First-principles data

compound, space group, theory, result
LiScP2S6, P-31c, r2SCAN + SOC, VB spin splitting 0.00 meV; linear spin-splitting coefficient for holes 0.00 eV Å; conduction-band spin splitting 0.00 meV; conduction-band spin-splitting constant α 0.00 eV Å
Ba4 Cl3 H4 I1, P4mm, r2SCAN + SOC, VB spin splitting 0.00 meV; conduction-band spin splitting 0.00 meV
Li3 Rb1 Se2, C2/m, r2SCAN + SOC, VB spin splitting 0.00 meV; linear spin-splitting coefficient for holes 0.00 eV Å; conduction-band spin splitting 0.00 meV; conduction-band spin-splitting constant α 0.00 eV Å
MoO3·H2O, P-1, r2SCAN + SOC, VB spin splitting 0.00 meV; linear spin-splitting coefficient for holes 0.00 eV Å; conduction-band spin splitting 0.00 meV; conduction-band spin-splitting constant α 0.00 eV Å
orthorhombic silicon diarsenide, -, r2SCAN + SOC, VB spin splitting 0.00 meV; linear spin-splitting coefficient for holes 0.00 eV Å; conduction-band spin splitting 0.00 meV; conduction-band spin-splitting constant α 0.00 eV Å
Ag3 Se4 V1, Pmn21, r2SCAN + SOC, VB spin splitting 0.00 meV; linear spin-splitting coefficient for holes 0.17 eV Å; conduction-band spin splitting 0.00 meV
C24H24I2S2Si2, P-1, r2SCAN + SOC, VB spin splitting 0.00 meV; linear spin-splitting coefficient for holes 0.00 eV Å; conduction-band spin splitting 0.00 meV; conduction-band spin-splitting constant α 0.00 eV Å
C6H10N18O2, P-1, r2SCAN + SOC, VB spin splitting 0.00 meV; linear spin-splitting coefficient for holes 0.00 eV Å; conduction-band spin splitting 0.00 meV; conduction-band spin-splitting constant α 0.00 eV Å
Bi1 S8 Tl4 Y3, R-3m, r2SCAN + SOC, VB spin splitting 0.00 meV; linear spin-splitting coefficient for holes 0.00 eV Å; conduction-band spin splitting 0.00 meV; conduction-band spin-splitting constant α 0.00 eV Å
K1 Rb1 Se2, P-62m, r2SCAN + SOC, VB spin splitting 0.00 meV; conduction-band spin splitting 0.00 meV
C18H34N4O10U, P-1, r2SCAN + SOC, VB spin splitting 0.00 meV; linear spin-splitting coefficient for holes 0.00 eV Å; conduction-band spin splitting 0.00 meV; conduction-band spin-splitting constant α 0.00 eV Å
Ba5 O21 Si8, C2/c, r2SCAN + SOC, VB spin splitting 0.00 meV; linear spin-splitting coefficient for holes 0.00 eV Å; conduction-band spin splitting 0.00 meV; conduction-band spin-splitting constant α 0.00 eV Å
KCu3S2, C2/m, r2SCAN + SOC, VB spin splitting 0.00 meV; linear spin-splitting coefficient for holes 0.00 eV Å; conduction-band spin splitting 0.00 meV; conduction-band spin-splitting constant α 0.00 eV Å
C2H6AlF4N5, Fdd2, r2SCAN + SOC, VB spin splitting 0.00 meV; conduction-band spin splitting 0.00 meV
C15H10Cl3NO2, P-1, r2SCAN + SOC, VB spin splitting 0.00 meV; linear spin-splitting coefficient for holes 0.00 eV Å; conduction-band spin splitting 0.00 meV; conduction-band spin-splitting constant α 0.00 eV Å
K1 Na1 O6 Pa2, R3, r2SCAN + SOC, VB spin splitting 110 meV; linear spin-splitting coefficient for holes 0.69 eV Å; conduction-band spin splitting 18 meV; conduction-band spin-splitting constant α 0.11 eV Å
Cl9 K3 Sb2, P-3m1, r2SCAN + SOC, VB spin splitting 0.00 meV; linear spin-splitting coefficient for holes 0.00 eV Å; conduction-band spin splitting 0.00 meV; conduction-band spin-splitting constant α 0.00 eV Å
C6H10N2O4, Ibam, r2SCAN + SOC, VB spin splitting 0.00 meV; linear spin-splitting coefficient for holes 0.00 eV Å; conduction-band spin splitting 0.00 meV; conduction-band spin-splitting constant α 0.00 eV Å
Mg2ZnO3, Cmc21, r2SCAN + SOC, VB spin splitting 0.00 meV; conduction-band spin splitting 0.00 meV
Cs1 La1 Se3 Zn1, Cmcm, r2SCAN + SOC, VB spin splitting 0.00 meV; linear spin-splitting coefficient for holes 0.00 eV Å; conduction-band spin splitting 0.00 meV; conduction-band spin-splitting constant α 0.00 eV Å
Au2 Ba1 F8, I422, r2SCAN + SOC, VB spin splitting 0.00 meV; conduction-band spin splitting 0.00 meV
C11H14ClN3O, P21, r2SCAN + SOC, VB spin splitting 0.00 meV; conduction-band spin splitting 0.00 meV
Rb3Ac2InO6, C2/m, r2SCAN + SOC, VB spin splitting 0.00 meV; linear spin-splitting coefficient for holes 0.00 eV Å; conduction-band spin splitting 0.00 meV; conduction-band spin-splitting constant α 0.00 eV Å
K2VS3, P-1, r2SCAN + SOC, VB spin splitting 0.00 meV; linear spin-splitting coefficient for holes 0.00 eV Å; conduction-band spin splitting 0.00 meV; conduction-band spin-splitting constant α 0.00 eV Å